Simulation summary

tantalum hafnium strontium zirconium oxide glass (Hf/(Ta+Hf+Sr+Zr) = 0.3, Sr/(Ta+Hf+Sr+Zr) = 0.15, Zr/(Ta+Hf+Sr+Zr) = 0.13) was studied in r2SCAN+rVV10 (remark: a learned potential made the glass; this method failed its lab check; its conductivities tend to be low), where its κ$_{AF}$ at 100 K equals 0.368 W/mK, its κ$_{AF}$ at 150 K equals 0.494 W/mK, its κ$_{AF}$ at 200 K equals 0.589 W/mK, its κ$_{AF}$ at 250 K equals 0.659 W/mK, its κ$_{AF}$ at 400 K equals 0.774 W/mK and its κ$_{AF}$ at 500 K equals 0.811 W/mK. Within DFT-HSE06, Ce on the Si site in Na$_2$Si$_2$O$_5$ glass (remark: this method failed its lab check; a learned potential made the glass; HSE06 spreads holes too much in silica; the carrier often lies away from the defect) is found to have a site-to-site standard deviation of the ε(+1/0) transition level relative to the valence band maximum of 0.42 eV. Within r2SCAN+rVV10, amorphous In35Zn26W20Sn19 oxide (remark: a learned potential made the glass) is found to have an electronic dielectric constant ε$_{el}$ of 4.28 and an ε$_{static}$ of 17.3. S on Al's site in amorphous HfAl2O5 (mean over sites) was studied in DFT-HSE06 (remark: this method missed its lab check; a learned potential made the glass), where its E$_{vert}$(+2→+1) referenced to the valence band maximum equals 3.10 eV, its vertical transition level (+2 → +1), depth below the conduction band minimum equals 2.63 eV, its E$_{vert}$(0→+1) referenced to the valence band maximum equals 0.64 eV and its vertical transition level (0 → +1), depth below the conduction band minimum equals 5.09 eV.